* Nb2WVS8 [Pmm2]: r2SCAN+D3(BJ)-ATM (remark: doubtful) net magnetic moment 0.2 μB per atom
* Cr2CoB2 [P4/mbm], (101) surface, 6.5 Å film: PBEsol (remark: doubtful) net magnetic moment 0.1 μB per atom
* CoSb2O6 (cobalt antimonate) [P-31m], (11-20) surface, 10.4 Å slab: HSE06 (remark: not the ground state) net magnetic moment 0.3 μB per atom
* NiBiO4 [I41md], (110) surface, 4.7 Å film: PBEsol net magnetic moment 0.2 μB per atom
* Rb4IrO4 (100) surface [I4/m], 12.2 Å slab: HSE06 (remark: not the ground state) net magnetic moment 0.3 μB per atom
* MnSbTe [P21/c]: PBEsol+SOC net magnetic moment 0.5 μB per atom
* Co3AuSn2, thin film exposing the (10-10) face, around 11 Å in thickness, indices relative to the ordered structure's axes, outermost Sn exchanged for In: PBEsol net magnetic moment 0.4 μB per atom
* Co3Zn (11-20) surface [R-3m], 5.0 Å slab: PBEsol net magnetic moment 1.2 μB per atom
* FeCo4Pt [P6/mmm]: BEEF-vdW net magnetic moment 1.6 μB per atom
* Pu2Pd2In [P4/mbm]: PBEsol+SOC (remark: not the ground state) net magnetic moment 2.0 μB per atom
* CoNi2Cu (100) surface [I4/mmm], 5.2 Å slab: r2SCAN net magnetic moment 0.8 μB per atom
* Ni7Zn3 [C2/m]: r2SCAN net magnetic moment 0.3 μB per atom